Calculated properties

polar o-ZrO2 co-doped on the cation sublattice with La (12.5%) and W (6.25%), cell and ions relaxed to zero stress, single Zr26La4W2O64 SQS cell, single-domain state, 1 along the long axis, 3 along P measured from the fluorite phase
functional: r2SCAN+rVV10
remark: not checked against measurements
elastic modulus C44: 70 GPa
elastic modulus C55: 61 GPa
elastic modulus C66: 90 GPa

polar orthorhombic (Pca21) ZrO2 with Ca on 3.12% of the cation sites and W on 3.12% of the cation sites, stress-free, one quasi-random Zr30CaWO64 cell, single domain, axis 1 the long one and 3 along the polarization as counted from fluorite
functional: DFT (LDA)
remark: not checked against measurements
elastic modulus C44: 84 GPa
elastic modulus C55: 90 GPa
elastic modulus C66: 126 GPa

polar o-ZrO2 co-doped on the cation sublattice with Ge (6.25%) and Ti (6.25%), cell and ions relaxed to zero stress, single Zr28Ge2Ti2O64 SQS cell, single-domain state, 1 along the long axis, 3 along P measured from the fluorite phase
functional: r2SCAN+rVV10
remark: not checked against measurements; the polar phase is strongly distorted
elastic modulus C44: 68 GPa
elastic modulus C55: 33 GPa
elastic modulus C66: 79 GPa

polar orthorhombic (Pca21) ZrO2 with Y on 12.5% of the cation sites and compensating vacancies on 3.12% of the O sites, coherently strained (001) film, -2% biaxial, disorder represented by one Zr28Y4O62 quasirandom cell, single ferroelectric domain, 1-axis long, 3-axis parallel to the fluorite-referenced polarization
functional: r2SCAN+rVV10
remark: not checked against measurements; a more distorted form of the stress-free polar phase is lower; linear only in small strains
elastic modulus C44: 67 GPa
elastic modulus C55: 68 GPa
elastic modulus C66: 108 GPa

polar o-HfO2 co-doped on the cation sublattice with Ca (6.25%) and Nb (12.5%), cell and ions relaxed to zero stress, single Hf26Nb4Ca2O64 SQS cell, single-domain state, 1 along the long axis, 3 along P measured from the fluorite phase
functional: DFT (LDA)
remark: not checked against measurements; linear only in small strains
elastic modulus C44: 87 GPa
elastic modulus C55: 90 GPa
elastic modulus C66: 129 GPa

polar orthorhombic (Pca21) Hf0.5Zr0.5O2 with Ag on 6.25% of the cation sites and compensating vacancies on 4.69% of the O sites, cell and ions relaxed to zero stress, single Hf15Zr15Ag2O61 SQS cell, single-domain state, 1 along the long axis, 3 along P measured from the fluorite phase
functional: hybrid DFT (HSE06)
remark: not checked against measurements
elastic modulus C44: 69 GPa
elastic modulus C55: 60 GPa
elastic modulus C66: 81 GPa

polar o-ZrO2 co-doped on the cation sublattice with Sr (6.25%) and Nb (12.5%), cell and ions relaxed to zero stress, single Zr26Nb4Sr2O64 SQS cell, single-domain state, 1 along the long axis, 3 along P measured from the fluorite phase
functional: DFT (r2SCAN)
remark: not checked against measurements
elastic modulus C44: 72 GPa
elastic modulus C55: 59 GPa
elastic modulus C66: 93 GPa

polar o-HfO2 co-doped on the cation sublattice with Sr (6.25%) and W (6.25%), cell and ions relaxed to zero stress, single Hf28Sr2W2O64 SQS cell, single-domain state, 1 along the long axis, 3 along P measured from the fluorite phase
functional: DFT (LDA)
remark: not checked against measurements
elastic modulus C44: 88 GPa
elastic modulus C55: 89 GPa
elastic modulus C66: 127 GPa

polar o-HfO2 co-doped on the cation sublattice with Y (12.5%) and Mo (6.25%), cell and ions relaxed to zero stress, single Hf26Y4Mo2O64 SQS cell, single-domain state, 1 along the long axis, 3 along P measured from the fluorite phase
functional: hybrid DFT (HSE06)
remark: not checked against measurements
elastic modulus C44: 85 GPa
elastic modulus C55: 63 GPa
elastic modulus C66: 107 GPa

aluminum- and titanium-doped Pca2_1 Hf0.5Zr0.5O2 with the two dopants on 6.25% and 3.12% of the cation sites respectively and 1.56% of the O sites vacant for charge compensation, cell and ions relaxed to zero stress, single Zr15Hf14Al2TiO63 SQS cell, single-domain state, 1 along the long axis, 3 along P measured from the fluorite phase
functional: r2SCAN+rVV10
remark: not checked against measurements
elastic modulus C44: 73 GPa
elastic modulus C55: 54 GPa
elastic modulus C66: 102 GPa

yttrium- and cerium-doped Pca2_1 HfO2 with the two dopants on 6.25% and 3.12% of the cation sites respectively and 1.56% of the O sites vacant for charge compensation, cell and ions relaxed to zero stress, single Hf29Y2CeO63 SQS cell, single-domain state, 1 along the long axis, 3 along P measured from the fluorite phase
functional: hybrid DFT (HSE06)
remark: not checked against measurements
elastic modulus C44: 89 GPa
elastic modulus C55: 78 GPa
elastic modulus C66: 115 GPa

orthorhombic ZrO2 (Pca21, No. 29) with 12.5% of its cations replaced by Al, one (001) cation plane being filled before the adjacent one is started, and 3.12% of its O sites left vacant to balance the charge, fully relaxed Zr28Al4O62 supercell, single-domain, x_1 along the long axis and x_3 along P, with P referenced to fluorite
functional: DFT (r2SCAN)
remark: not checked against measurements; the polar phase is strongly distorted
elastic modulus C44: 63 GPa
elastic modulus C55: 23 GPa
elastic modulus C66: 84 GPa